DFT results

Formula; Case; Method; Remark; E_vac − E_CBM [eV]
In1 Sb1 Se3; two-dimensional (2D) nanosheet; r2SCAN; doubtful; 5.1